Simulation summary

Cu3PS4 (Pmn21) by r²SCAN+rVV10 → magnetic moment per atom 0.0 μB per atom
Zr3TiSb5 (P63/mcm) by r2SCAN → magnetic moment per atom 0.0 μB per atom
BiSb2Te3 (P-3m1) by r²SCAN+rVV10 → magnetic moment per atom 0.0 μB per atom
Mo3Au2Si4 (I4/mmm) by r2SCAN → magnetic moment per atom 0.0 μB per atom
Ba8S7 (Fm-3m) by HSE06 → magnetic moment per atom 0.0 μB per atom
Ti3VC3N (Pm-3m) by r2SCAN → magnetic moment per atom 0.0 μB per atom
Hf2SiAs3 (P-4m2) by r²SCAN+rVV10 → magnetic moment per atom 0.0 μB per atom
LaAc3Fe2Ga2O12 (R32) by r2SCAN → magnetic moment per atom 0.0 μB per atom